First-principles data

Within r²SCAN, Pb3Sn2SeTe4 (#107) (-1.2% axial strain in the [100] direction) (remark: doubtful: the cell may not be fully relaxed) is found to have a minimum optical phonon frequency ω_min at the Γ point (imaginary modes negative) of -43.10 cm-1. PdNi2Ga (#123) ((110) plane strained biaxially by -1.6%) was studied in PET-OMat-S (machine-learned potential), where its minimum optical phonon frequency ω_min at the Γ point (imaginary modes negative) equals 123.6 cm-1. Ca2BiSbO6 (#148) was studied in r²SCAN (remark: without LO-TO splitting), where its ω_max(Γ) equals 677 cm-1. Within r2SCAN+D3(BJ), Ba2TaO4 (I4/mmm) is found to have a near-Fermi-level density of states (DOS, window half-width ≈ 0.2 eV) of 0.300 states/eV per atom. Within optB88-vdW, Mo2RuAl (#99) (remark: doubtful: it includes the strain energy of another functional's geometry) is found to have a formation energy of -0.14 eV/atom. Ca2CuO2Br (R-3m) was studied in MGGAC, where its m_e* equals 1.07 mₑ. PdCu2 (#12) (under 2 GPa pressure) was studied in PET-OMat-S (machine-learned potential), where its minimum optical phonon frequency ω_min at the Γ point (imaginary modes negative) equals 108.0 cm-1. Within r²SCAN, Sr3Ca3CoCu2Al3 (#8) (under 0.5 GPa pressure) is found to have a minimum optical phonon frequency ω_min at the Γ point (imaginary modes negative) of 72.00 cm-1.